Simulation summary

Compound & Space group & Case & Functional & Remark & Most positive thermodynamically stable charge state [e] \\
\hline
ordered Ga0.875Al0.125As & F-43m & Re on the Ga site (Re_Ga), an ordered alloy, on the 4a site with 4 As neighbours at a mean 2.46 Å & r2SCAN with HSE06 band edges & a charge may not be stable & 2 \\